Calculated properties

According to LAK on r2SCAN geometries, a Ga atom (bonded to 5 O; 3.92 Å from the defect) at an O vacancy with one H 2.1 Å away (charge -1; as H on metal; the missing O was bonded to 1 Ga and 2 Zn; the metals nearest to the vacant site are Zn at 1.4 Å, Ga at 1.6 Å, Zn at 2.8 Å, Zn at 3.4 Å and Zn at 3.6 Å) in InGaZnO4 in the amorphous phase (remark: such values missed their lab check; a learned potential made the glass; metals trap two of the electrons, and in HSE06 such forms are almost never as stable as charge +1) has a gallium-71 quadrupolar coupling C_Q of 21.1 MHz. According to r2SCAN, sulfur at an interstitial site (S_i) in platinum (Pt) [Fm-3m] (most favorable position, S 4-fold coordinated by Pt) (remark: run without spin, though r2SCAN would give the crystal moments) has a S Bader charge of 0.16 e and a S Bader volume of 10.6 Å3. According to optB88-vdW//rev-vdW-DF2, Rh(100): cyclo[CH2CH2CH2CH2CH2CH]* → cyclo[CH2CH2CH2CH2CHCH]* + H* (remark: the same calculation in rev-vdW-DF2 missed its lab check) has an activation energy from the adsorbed reactant of 0.38 eV. At the PBEsol level, wurtzite Al0.67Sc0.33N with 8.33% Si on the cation sublattice and 8.33% C on the anion sublattice (fully relaxed, one Al28Sc16Si4C4N44 SQS, lowest unconstrained polarization switching pathway found for 48 f.u.) (remark: not checked against measurements) shows a polarization switching barrier of 61.7 meV per formula unit. According to r2SCAN+rVV10, the reaction Ti-O + H2 → Ti-H + H-O of one molecule with one Ti-O bond in SrTiO3 glass (at one 1.8 Å bond picked as typical, with the attacked Ti bonded to 4 O, and the leaving O to 1 Ti and 4 Sr at angles of 83°, 86°, 106° and 120° to the bond) (remark: this method missed its lab check on reaction energies; a learned potential made the glass; other bonds change too; the search is unsure in glasses with a metal; reducing the cations instead may be far more favourable; the attacked bond doesn't fully break) has a reaction Gibbs energy at 25 °C and 1 bar partial pressure of each gas of 1.90 eV, a reaction Gibbs energy at 400 °C and 1 bar partial pressure of each gas of 2.40 eV and a reaction Gibbs energy at 900 °C and 1 bar partial pressure of each gas of 3.07 eV. At the HISS level, the gallium–zirconium complex (GaSi–ZrSi) in alpha-quartz silica [P3_221] (net magnetization 2 μB (q = +1), 1 μB (q = 0), metastable geometry for q = +1) (remark: the same atoms are lower as another defect) shows a ΔQ (+1/0) of 3.49 amu^½ Å and a maximum atomic displacement between charge states +1 and 0 of 0.31 Å. According to RPBE, diffusion of the interstitial C along the coincidence interface of Si-terminated CoSi2(111) with β-Si3N4(0001) (4:1 supercell match, relative rotation 0°, with the strain (-1.2% and -1.2%) applied to Si3N4) (remark: the same calculation in r2SCAN missed its lab check; an idealized interface; the defect's lowest form includes an antisite, and might come apart; some host atoms leave their sites in the lowest form; depends on the coverage, as the cell is narrow) has a point-defect segregation energy from bulk CoSi2 (negative if exothermic) of -0.92 eV. According to RPBE//rev-vdW-DF2, Cu(Me-amd) adsorbed on Al-terminated θ-CuAl2(001) precovered with 6.8 CH3 per nm² (1.46 nm² cell, Me-amd: N,N'-dimethylacetamidinate) (remark: the same calculation in rev-vdW-DF2 missed its lab check on clean surfaces; the surface itself rearranges; the layer rearranges into a higher form than its reference, and a lower one may exist; an adsorbed state may be short-lived) has a change in adsorption energy relative to the clean surface (positive = weaker binding) of 1.95 eV. According to B2GP-PLYP-D3(BJ)//ωB97X-D3(BJ), the gas-phase dissociative ionization e⁻ + GaH2(hmds) → GaH(hmds) + H⁺ + 2 e⁻ (hmds: bis(trimethylsilyl)amido) (remark: not checked against measurements) has a 0 K thermochemical limit for the reaction of 16.89 eV. According to PBEsol on HSE06 geometries, the lithium–sodium complex (LiZn–NaZn) in zinc oxide (ZnO) (charge -1, spin 1/2, about C1 symmetry, nucleus: O with 4 Zn at 1.95 to 1.99 Å, 3.0 Å from the atom with the most spin) has a Fermi contact hyperfine coupling a_iso of ¹⁷O of -0.59 MHz, an electron–nuclear dipolar coupling constant T for ¹⁷O (A∥ = A_iso + 2T) of -5.88 MHz, a ¹⁷O nuclear quadrupole coupling e²Qq/h of -0.55 MHz and an integrated spin magnetization in the atom's Voronoi volume of 0.034 electrons. According to RPBE//r2SCAN+rVV10, the reaction Cu* + 2 Cl* + 2 Hacnac(g) → Cu vacancy + Cu(acnac)2(g) + 2 HCl(g) (acnac = 4-iminopent-2-en-2-olate) at a top Cu atom (originally bonded to 4 Cl) on CuCl2(001) (1.67 nm² cell) (remark: r2SCAN+rVV10 missed its lab check on which materials etch; a lower magnetic state may exist; its electronic state is in doubt) has an overall reaction energy, normalized per atom removed of 1.41 eV. At the HSE06 level, the chlorine–carbon complex (Cl_C–C_i) in 4H-silicon carbide (h configuration on the C sublattice, M(q = 0) = 1 μ_B, M(q = -1) = 0 μ_B) (remark: it has rearranged away from the named sites; such values missed their lab check) shows a reorganization energy in charge state 0, from the optimized geometry of charge state -1 of 0.45 eV, a Huang–Rhys factor for lattice relaxation after the charge-state change -1 → 0, evaluated in charge state 0 of 6.2, a ħω_eff, charge state q = 0, along the 0/-1 configuration coordinate of 66 meV, a reorganization energy in charge state -1, from the optimized geometry of charge state 0 of 0.35 eV, a Huang–Rhys factor for lattice relaxation after the charge-state change 0 → -1, evaluated in charge state -1 of 5.0 and a ħω_eff, charge state q = -1, along the 0/-1 configuration coordinate of 63 meV.